antiperovskite Nd₃InN (space group Pm3̄m) by DFT-r2SCAN -> energy of formation -1.04 eV per atom
MgSeO4 (space group Cmcm), no spin by DFT-r2SCAN -> energy of formation -1.57 eV per atom [lab value: MgSeO4 (phase not stated): formation enthalpy -968.51 kJ/mol (298 K)]
intermetallic Hf₂NiAl₃ (space group P6₃/mmc) by DFT-r2SCAN -> energy of formation -0.58 eV per atom
Ca7PbTi8Te8O48 (space group P312) by r2SCANh -> energy of formation -2.38 eV per atom
Cu₃NbTe₂Se₂ (space group Cmm2) by HSE06+D3 -> energy of formation -0.41 eV per atom
Sb(N3)3 (space group R-3) by r2SCAN+rVV10 -> energy of formation 0.57 eV per atom
grumiplucite (Bi2HgS4) (space group C2/m) by r2SCAN+rVV10 -> energy of formation -0.41 eV per atom
Li₂CaGeO₄ (space group I4̄2m) by HSE06+D3 -> energy of formation -2.44 eV per atom